Crystal  System  Functional  Remark  Result
amorphous HfO2 surface with an OH density of 6.7 nm⁻²  reaction [C4H4N]* + Hf(NMe2)4 → NMe2* + [C4H4N]Hf(NMe2)3 (Hf(NMe2)4 = tetrakis(dimethylamido)hafnium) at a full inhibitor layer of pyrrole (bound by pyrrole + OH* → C4H4N* + H2O; 3.3 per nm²), less one molecule per cell,, 1.19 nm² of surface per supercell  optB88-vdW//r2SCAN+rVV10  not checked against measurements; one patch of a glass that a learned potential made  final-state energy with products adsorbed, relative to reactants at infinite separation -0.89 eV; reaction energy between isolated reactants and isolated products -0.02 eV
amorphous In-Zn oxide (In:Zn = 1:3)  In atom (neighbours O at 2.02, 2.08, 2.10 and 2.12 Å; nearest metal Zn at 2.88 Å; 2.63 Å from the defect) at an O vacancy (charge +1; the missing O was bonded to 1 In and 3 Zn; nearest metals Zn at 1.9 Å, Zn at 1.9 Å, Zn at 2.5 Å, In at 2.6 Å and In at 3.3 Å)  LAK on r2SCAN geometries  a learned potential made the glass; it may ionize in a larger cell; this form is never the stable one in HSE06  s-projected atomic spin population (PAW sphere) 0.002 electrons; p contribution to the atom's net spin in its projector augmented-wave (PAW) sphere -0.003 electrons; l = 2 spin population in the atom's PAW augmentation sphere 0.001 electrons
α-AlF3(01-12) plus one AlF3 unit  reaction AlH* + F* + H2(g) → AlH2* + HF(g) at the added Al atom (originally bonded to 5 F), periodic surface cell, 1.92 nm² in area  ωB97M-V//r2SCAN+rVV10  not checked against measurements; a state may be metastable  ΔE of ligand uptake 2.24 eV
third transition state in the aqueous cleavage of the Si-O bond of SiF3-OPO(OH)2 (a cluster model of phosphosilicate glass) by acid hydrolysis with H3O⁺  3 further explicit waters, etchant at 1 mol/L, associative path; at this point: Si-O breaks and H transfer  ωB97M-V/SMD//B3LYP-D4  -  WBI(Si–O_leaving) 0.23; net atomic charge of the silicon centre from intrinsic atomic orbitals 2.08 e; IAO charge on the leaving O -0.96 e
cubic SiC (3C, F-43m) with 3.12% of the silicon atoms replaced by tellurium (1.5×10²¹ cm⁻³)  neutral impurities periodically arranged on sites of -43m symmetry, undoped crystal's r2SCAN cell dimensions, no spin-orbit interaction  HSE06 on r2SCAN geometries  not checked against measurements; another form is close in energy, and other methods may prefer it  no. of mobile electrons per dopant atom 2
o-Hf0.25Zr0.75O2 (Pca2₁, polar)  unstressed, one Zr24Hf8O64 special quasi-random structure, single-domain, long axis labelled 1, positive 3 along the polarization relative to the fluorite parent phase  LDA  not checked against measurements  C11 412 GPa; C22 401 GPa; C33 381 GPa; C23 135 GPa; C13 131 GPa; C12 169 GPa
elementary step CH3CH2CHC* + * → CH3CHCHC* + H* on Al3Ti(110) with Al termination  -  harmonic transition-state theory on rev-vdW-DF2  this method missed its lab check on barriers  log10 of the forward rate constant in s⁻¹ at 200 °C 2.1; log10 of the forward rate constant in s⁻¹ at 300 °C 4.1; log10 of the forward rate constant in s⁻¹ at 400 °C 5.5; log10 of the reverse rate constant in s⁻¹ at 300 °C, per site at unit coverages 5.7
initially bare InP(110), after adsorbing 1.4 F per nm²  reaction F(g) → F(surface), 1.47 nm² cell  r2SCAN+rVV10  this method missed its lab check on metals  integral reaction energy at this coverage, averaged from zero coverage -3.98 eV
bare Mo(110)  reaction Ru(EtCp)2 → C14H17Ru* + H* (by C-H scission; Ru(EtCp)2 = bis(ethylcyclopentadienyl)ruthenium), 1.12 nm² cell  RPBE//r2SCAN+rVV10  r2SCAN+rVV10 missed its lab check on barriers; crowded by its periodic images; the adsorbed molecule has a nearly broken bond  Ea from the adsorbed state 0.27 eV
free-standing (110) slab of monoclinic (P21/c) Hf0.5Zr0.5O2 with 16 cation layers  Hf planes alternating with Zr planes, no capping or adsorbates  r2SCAN+rVV10  not checked against measurements  layer-averaged cation Bader charge (cation layer 13, numbered from the side with the higher vacuum level) 2.66 e; layer-averaged cation Bader charge (cation layer 14, numbered from the side with the higher vacuum level) 2.66 e; layer-averaged cation Bader charge (cation layer 15, numbered from the side with the higher vacuum level) 2.64 e; layer-averaged cation Bader charge (cation layer 16, numbered from the side with the higher vacuum level) 2.58 e
interstitial O in amorphous In-Ga-Zn oxide (In:Ga:Zn = 5:1:3)  at a site where it rests at charge 0 as a peroxide ion, with O bonded to Zn at 2.02 Å, Zn at 2.03 Å, In at 2.40 Å, and O bonded to In at 2.13 Å, In at 2.14 Å  HISS  a learned potential made the glass; not checked against measurements, and a related check on crystals missed; a single hole may be bound too weakly; one site in one model; includes a lasting rearrangement of the glass  effective two-electron correlation energy (U_eff) -1.11 eV
gaseous W(tBu)Cl5⁺  doublet, rearranged, cation of: (tert-butyl)pentachlorotungsten  ωB97X-D3(BJ)  -  d_min(W–Cl) 2.209 Å